formula  symmetry  method  hyperbolic bandwidth [eV]  mean imaginary dielectric constant ε₂ due to interband transitions at wavelengths of 800 to 2500 nm
Pd2PtGe  No. 69  r2SCAN  0.00  45
BaMo3Te3  P63/m  r²SCAN+rVV10  0.21  4.8
La3Cu2Zn  No. 123  r2SCAN  0.00  27
Ti2Nb6Pt  C2/m  r2SCAN  0.00  67
VCo8  No. 139  r2SCAN  0.00  53
ScInSn2  No. 123  r2SCAN  0.00  50
DyZnIn  No. 194  r2SCAN  0.00  27
ScHfRh2  No. 123  r2SCAN  0.00  17
Y2CuZn  P4/mmm  r2SCAN  0.00  26
Y4ZrN5  No. 87  r2SCAN  0.00  2.2
Cu12Ga3Ge  P4/mmm  r2SCAN  0.00  23
Y2ScPt2  No. 127  r2SCAN  0.00  45
V3Mo3Ru  No. 11  r2SCAN  0.00  51
La3YCo  C2/m  r2SCAN  0.00  39
Mg2Pd3Al5  No. 36  r2SCAN  0.00  52
La3MgO  No. 65  r²SCAN+rVV10  0.00  40
ScTa2C2  No. 15  r2SCAN  0.00  35
LaPt10Bi  No. 47  r2SCAN  0.00  53
IrCu3Zn  P21/m  r2SCAN  0.00  44
Ag2AuSiSe4  No. 121  r²SCAN+rVV10  0.00  7.3
NdGa2Al2  No. 139  r2SCAN  0.00  35
SrCa3Pt  No. 65  r2SCAN  0.00  33
ZnSc6S4  No. 63  r2SCAN  0.00  32
Ca2Au2In3Al  No. 8  r2SCAN  0.00  29